{"compound": "hexagonal boron nitride", "system": "substitutional Cr on the B site", "method": "DD-RSH-CAM", "closest chromium–nitrogen distance, charge state -2 [Å]": 1.96, "Cr displacement from the ideal lattice site, charge state -2 [Å]": 1.19}
{"compound": "gallium nitride (GaN)", "system": "Cr interstitial defect", "method": "DD-RSH-CAM", "closest chromium–nitrogen distance, charge state +3 [Å]": 2.01, "closest chromium–nitrogen distance, charge state +2 [Å]": 2.02, "closest chromium–nitrogen distance, charge state +1 [Å]": 2.06}
{"compound": "YAl3N4", "space_group": "Cm", "system": "Cr on Y's site, an ordered alloy", "method": "DFT-HSE06", "closest chromium–nitrogen distance, charge state -1 [Å]": 2.05, "Cr displacement from the ideal lattice site, charge state -1 [Å]": 0.09}
{"compound": "tantalum(V) nitride (Ta3N5)", "space_group": "#63", "system": "Cr interstitial defect", "method": "DD-RSH-CAM", "remark": "this charge state isn't settled", "closest chromium–nitrogen distance, charge state +3 [Å]": 2.05, "closest chromium–nitrogen distance, charge state +2 [Å]": 2.17}
{"compound": "ordered In0.125Al0.875N", "space_group": "#8", "system": "substitutional Cr on the In site, an ordered alloy", "method": "DFT-r2SCAN", "closest chromium–nitrogen distance, charge state +3 [Å]": 1.76, "Cr displacement from the ideal lattice site, charge state +3 [Å]": 0.03, "closest chromium–nitrogen distance, charge state +2 [Å]": 1.81, "Cr displacement from the ideal lattice site, charge state +2 [Å]": 0.03, "closest chromium–nitrogen distance, charge state +1 [Å]": 1.87, "Cr displacement from the ideal lattice site, charge state +1 [Å]": 0.03}
{"compound": "ordered Ga0.125Al0.875N", "space_group": "#8", "system": "substitutional Cr on the Ga site, an ordered alloy", "method": "DD-RSH-CAM", "closest chromium–nitrogen distance, charge state +1 [Å]": 1.85, "Cr displacement from the ideal lattice site, charge state +1 [Å]": 0.03, "closest chromium–nitrogen distance, charge state 0 [Å]": 1.95, "Cr displacement from the ideal lattice site, charge state 0 [Å]": 0.06, "closest chromium–nitrogen distance, charge state -1 [Å]": 2.04, "Cr displacement from the ideal lattice site, charge state -1 [Å]": 0.01}
{"compound": "ordered Sc0.125Al0.875N", "space_group": "#8", "system": "substitutional Cr on the Al site, an ordered alloy, on the 2a site with 4 N neighbours at a mean 1.91 Å", "method": "DD-RSH-CAM", "closest chromium–nitrogen distance, charge state -1 [Å]": 2.10, "Cr displacement from the ideal lattice site, charge state -1 [Å]": 0.07, "closest chromium–nitrogen distance, charge state -2 [Å]": 2.16, "Cr displacement from the ideal lattice site, charge state -2 [Å]": 0.11}